DFT results

r²SCAN run on orthorhombic SrCaZr2O6 (Pmn2_1) finished: onset of strong absorption (10 per μm) = 4.854 eV, reflectance at 589 nm = 12.77 %, refractive index at 589 nm = 2.112, extinction coefficient at 589 nm = 0.000, refractive index at 193 nm = 2.459, extinction coefficient at 193 nm = 1.107
PBEsol+D3(BJ) run on monoclinic AsPN2F4 (Cm) finished: mean electron effective mass = 1.30 m_e
r²SCAN run on Ta2WMo2 (Fmm2), (010) surface, 4.6 Å film finished: work function = 4.64 eV
r²SCAN run on Sc4FeGa3 (P4/mmm), (110) surface, 9.1 Å film finished: density of states within about 0.2 eV of the Fermi level = 0.600 states/eV per atom, spin polarisation near the Fermi level = 4.68 %, largest spin moment on one atom = 2.865 μB
SCAN run on (100)-oriented orthorhombic KCO2H surface (Cmcm), d_slab = 11.7 Å finished: calculated band gap = 4.73 eV
MACE-MPA-0 (machine-learned potential) run on (10-10)-oriented hexagonal Hf6GaSb2 surface (P-62m), d_slab = 19.4 Å finished: surface energy = 1.36 J/m2
HSE06 run on triclinic InGaAl10N10As2 (P1) (remark: doubtful: it includes the strain energy of another functional's geometry) finished: energy of mixing from GaAl5N5As and InAl5N5As in the Cm structure = -0.254 meV/atom
PET-OMAD-S (machine-learned potential) run on (100)-oriented tetragonal RbNaS surface (P4/nmm), d_slab = 4.7 Å finished: surface energy = 0.28 J/m2